* surface of dried amorphous SiO₂, with exposed Si atoms under strain and 1.4 free OH per square nanometre, surface Si atom (bonded to 3 O, and to 2 O of the adsorbate; 1.4 Å below the adsorbate-free surface's top heavy atom) beside reacted acetylacetone (enol) (split into C5H7O2 (on Si) and H (on O)), at a coverage of 0.69/nm²: r2SCAN+rVV10 (remark: one small patch, and a learned potential made the glass; the surface is metastable, as it has a lower form; other products may be lower) minimum Si–O bond length 1.64 angstrom, largest bond length d(Si–O) 1.70 angstrom, shortest Si–O bond length to the adsorbate 1.74 angstrom, maximum bond length r_max(Si–O_ads) 1.92 angstrom